At the r2SCAN+rVV10 level, a surface O atom (bonded to H and Si, and to Ti of the adsorbate; level with the adsorbate-free surface's top heavy atom) beside intact adsorbed TiI4 on α-cristobalite SiO2(101) with 4.9 single silanols per nm² (coverage 0.61 per nm²) shows a length of the O–H bond of 0.97 Å, a length of the O–Si bond of 1.66 Å and a length of the O-Ti bond to the adsorbed species of 2.26 Å. According to r2SCAN+rVV10, an O atom (in OH; bonded to H, and to Si of the surface; one of 2 alike) of reacted H2O2 (split into 2 × OH (on Si)) on H:Si0.5Ge0.5(100)-(2×1) with both atoms of every dimer singly H-terminated (θ = 0.82 nm⁻²) (remark: one random arrangement of the alloy; other products may be lower) has a length of the O–H bond of 0.97 Å, an oxygen–silicon bond distance to the surface of 1.64 Å and a Δz above the uppermost heavy atom of the adsorbate-free surface of 1.4 Å. According to r2SCAN+rVV10, a surface O atom (bonded to H and Al, and to Al of the adsorbate; 0.5 Å below the adsorbate-free surface's top heavy atom) beside intact adsorbed AlEt3 on amorphous Al2O3 with 7.2 OH per nm² (coverage 0.90 per nm²) (remark: one small patch, and a learned potential made the glass; the surface is metastable, as it has a lower form) has a length of the O–H bond of 0.96 Å, a length of the O–Al bond of 1.85 Å and a length of the O-Al bond to the adsorbed species of 1.89 Å. According to r2SCAN+rVV10, an O atom (bonded to H and Si, and to Si of the surface) of intact adsorbed SiMe3(OH) on clean (100) surface of silicon with p(2×2) ordering of buckled dimers (θ = 0.85 nm⁻²) (remark: at best metastable, as a reacted form is lower) has a length of the O–H bond of 0.98 Å, a length of the O–Si bond of 1.75 Å, an oxygen–silicon bond distance to the surface of 1.86 Å and a Δz above the uppermost heavy atom of the adsorbate-free surface of 1.2 Å. According to r2SCAN+rVV10, a surface O atom (bonded to H and 3 Hf; donating an H bond to O; 1.5 Å below the adsorbate-free surface's top heavy atom) beside reacted acetic acid (split into C2H3O2 (on Hf) and H (on O)) on hydroxylated (-111) facet of m-HfO2 bearing 2.3 terminal and 2.3 bridging OH groups plus 2.3 adsorbed H2O per nm² (θ = 0.76 nm⁻²) (remark: other products may be lower) has a length of the O–H bond of 1.00 Å, a minimum O–Hf bond length of 2.23 Å, a distance from O to its farthest bonded Hf neighbor of 2.33 Å and a H···O distance as donor D in D–H···O of 1.63 Å. At the r2SCAN+rVV10 level, an O atom (bonded to H and C) of intact adsorbed tBuCOOH on bare (111)-oriented copper surface (θ = 1.14 nm⁻²) shows a length of the O–H bond of 0.99 Å, a length of the O–C bond of 1.32 Å and a Δz above the uppermost heavy atom of the adsorbate-free surface of 3.0 Å. According to r2SCAN+rVV10, an O atom (in a molecule with no bond to the surface; bonded to H and C; donating an H bond to N) of intact adsorbed acetic acid on β-Si3N4(0001) with 6.0 NH2 and 6.0 NH per nm² (coverage 0.67 per nm²) has a length of the O–H bond of 1.05 Å, a length of the O–C bond of 1.32 Å, a H···N distance as donor D in D–H···N of 1.57 Å and a Δz above the uppermost heavy atom of the adsorbate-free surface of 1.9 Å. At the r2SCAN+rVV10 level, an O atom (bonded to H and C, and to Mo of the surface; donating an H bond to O) of intact adsorbed acetylacetone (enol) on bare Mo(110) (coverage 0.89 per nm²) shows a length of the O–H bond of 1.00 Å, a length of the O–C bond of 1.45 Å, an oxygen–molybdenum bond distance to the surface of 2.22 Å, a H···O distance as donor D in D–H···O of 1.65 Å and a Δz above the uppermost heavy atom of the adsorbate-free surface of 2.2 Å. According to r2SCAN+rVV10, a surface O atom (bonded to H and Zr; accepting an H bond from O; 0.8 Å above the adsorbate-free surface's top heavy atom) beside intact adsorbed MeOH on hydroxylated m-ZrO2(-111) at a bridging OH coverage of 4.5 nm⁻² (θ = 0.75 nm⁻²) (remark: a bond of the surface opens) has a length of the O–H bond of 0.96 Å, a length of the O–Zr bond of 2.13 Å and a H···A hydrogen-bond length (accepted from O) of 1.45 Å. According to r2SCAN+rVV10, a surface O atom (bonded to H and 3 Y; 0.2 Å above the adsorbate-free surface's top heavy atom) beside reacted acetic acid (split into C2H3O2 (on Y) and H (on O)) on uncovered (111) face of Y2O3 in its bixbyite form (θ = 0.52 nm⁻²) (remark: other products may be lower) has a length of the O–H bond of 0.96 Å, a minimum O–Y bond length of 2.41 Å and a distance from O to its farthest bonded Y neighbor of 2.44 Å. According to r2SCAN+rVV10, an O atom (in OH; bonded to H, and to Al and 2 Ru of the surface; one of 2 alike) of reacted H2O2 (split into 2 × OH (on Al and Ru)) on bare RuAl (110) substrate (θ = 1.00 nm⁻²) (remark: other products may be lower) has a length of the O–H bond of 0.96 Å, an oxygen–aluminum bond distance to the surface of 1.83 Å, a closest O–Ru contact distance to the surface of 2.22 Å, a largest O(adsorbate)–Ru(surface) bond distance of 2.25 Å and a Δz above the uppermost heavy atom of the adsorbate-free surface of 1.3 Å. At the r2SCAN+rVV10 level, an O atom (bonded to H, and to Ti of the surface) of intact adsorbed OH on bare TiN (100) substrate (θ = 0.86 nm⁻²) shows a length of the O–H bond of 0.96 Å, an oxygen–titanium bond distance to the surface of 1.86 Å and a Δz above the uppermost heavy atom of the adsorbate-free surface of 2.0 Å. At the r2SCAN+rVV10 level, a surface O atom (bonded to H and 2 Zn, and to Si of the adsorbate; 1.7 Å below the adsorbate-free surface's top heavy atom) beside intact adsorbed SiCl4 on OH-terminated amorphous InGaZnO4 (6.9 OH nm⁻²) (θ = 0.86 nm⁻²) (remark: one small patch, and a learned potential made the glass; the surface is metastable, as it has a lower form; at best metastable, as a reacted form is lower) shows a length of the O–H bond of 0.97 Å, a minimum O–Zn bond length of 2.18 Å, a distance from O to its farthest bonded Zn neighbor of 2.19 Å and a length of the O-Si bond to the adsorbed species of 1.77 Å. At the r2SCAN+rVV10 level, an O atom (in H2O2; bonded to H and O; donating an H bond to O) of reacted O3 (split into H2O2 (with H2 from the slab, on Ru) and O (on Ru)) on Ru(0001) fully covered with fcc-site H (θ = 0.99 nm⁻²) (remark: other products may be lower) shows a length of the O–H bond of 0.99 Å, an internuclear distance of the oxygen-oxygen bond of 1.45 Å, a H···O distance as donor D in D–H···O of 1.70 Å and a Δz above the uppermost heavy atom of the adsorbate-free surface of 3.3 Å. At the r2SCAN+rVV10 level, a surface O atom (bonded to H and Ge, and to Si of the adsorbate; donating an H bond to Cl; level with the adsorbate-free surface's top heavy atom) beside reacted SiMe3Cl (split into C3H9Si (on O) and Cl (with no bond to the surface)) on Ge(100)-2×1 surface saturated with H–Ge–Ge–OH dimers, all oriented the same way within a row (θ = 0.78 nm⁻²) (remark: other products may be lower) shows a length of the O–H bond of 1.07 Å, a length of the O–Ge bond of 1.91 Å, a length of the O-Si bond to the adsorbed species of 1.73 Å and a H···Cl distance as donor D in D–H···Cl of 1.73 Å. According to r2SCAN+rVV10, a surface O atom (bonded to H and 2 Zn; accepting an H bond from O; 0.2 Å above the adsorbate-free surface's top heavy atom) beside reacted H2S (split into SH (on Zn) and H (on O)) on hydroxyl-terminated wurtzite ZnO(0001) with bridging OH at a surface density of 5.6 nm⁻² (θ = 0.92 nm⁻²) (remark: the slab has an unscreened polarization field; other products may be lower) has a length of the O–H bond of 0.96 Å, a minimum O–Zn bond length of 2.08 Å, a distance from O to its farthest bonded Zn neighbor of 2.11 Å and a H···A hydrogen-bond length (accepted from O) of 1.66 Å.